Calculated properties

[r²SCAN] C3 Li1 N1 O1 Ti4 [R3m]: ΔE_f = -1.42 eV atom⁻¹
[r²SCAN] Al2 Dy2 Ni1 O11 Sr4 [Immm]: mass per unit volume = 6.41 g/cm³, decomposition energy (negative if stable) = 21 meV atom⁻¹
[r2SCAN, from the optical spectrum] Al3 C4 Hf2 [P63/mmc]: Drude plasma frequency = 3.98 eV
[r²SCAN] Al1 O3 Sc1 [C2/m], temperature: 300, grain: 20: κ_ph ∥ c (300 K, BTE, r2SCAN) = 23.92 W/m-K